Calculations on an O atom (bonded to 2 Ga and 1 Zn; to 3 Ga and 1 Zn without the defect; 3.97 Å from the defect) at an O vacancy (charge 0; the missing O was bonded to 3 Ga; nearest metals Ga at 1.5 Å, Ga at 1.7 Å, Ga at 2.4 Å, Ga at 3.1 Å and Ga at 3.4 Å) in amorphous Ga-Zn oxide (Ga:Zn = 5:1) with LAK on r2SCAN geometries (remark: such values missed their lab check; a learned potential made the glass) yield a ¹⁷O NMR quadrupolar coupling parameter C_Q of 1.96 MHz.
With HSE06 on r2SCAN geometries, we obtain for an O atom (bonded to 1 In and 3 Zn; 3.98 Å from the defect) at interstitial H (charge -1; as a hydroxyl; nearest metals Zn at 2.5 Å, Zn at 2.6 Å, Zn at 2.7 Å, Zn at 2.7 Å and In at 2.9 Å) in amorphous indium zinc oxide with an atomic In:Zn ratio of 1:3 (remark: such values missed their lab check; a learned potential made the glass; it may ionize in a larger cell; metals trap two of the electrons, and in HSE06 such forms are almost never as stable as charge +1; includes a lasting rearrangement of the glass) a ¹⁷O NMR quadrupolar coupling parameter C_Q of -2.14 MHz.
With LAK on r2SCAN geometries, we obtain for an O atom (bonded to 3 Ga; 2.93 Å from the defect) at an O vacancy holding one H (charge +1; as H on metal; the missing O was bonded to 2 Ga and 1 Zn; nearest metals Zn at 1.9 Å, Ga at 2.0 Å, Ga at 2.4 Å, Zn at 3.2 Å and Ga at 3.3 Å) in amorphous gallium zinc oxide with an atomic Ga:Zn ratio of 1:2 (remark: such values missed their lab check; a learned potential made the glass) a ¹⁷O NMR quadrupolar coupling parameter C_Q of 4.59 MHz.
Calculations on an O atom (bonded to 1 In, 1 Ga and 1 Zn; 2.65 Å from the defect) at interstitial H (charge -1; as a hydroxyl; nearest metals Ga at 2.3 Å, In at 2.5 Å, Ga at 2.5 Å, In at 2.6 Å and In at 2.9 Å) in amorphous oxide with a metal composition of In:Ga:Zn = 3:2:1 with LAK on r2SCAN geometries (remark: such values missed their lab check; a learned potential made the glass; metals trap two of the electrons, and in HSE06 such forms are almost never as stable as charge +1; includes a lasting rearrangement of the glass) yield a ¹⁷O NMR quadrupolar coupling parameter C_Q of 3.99 MHz.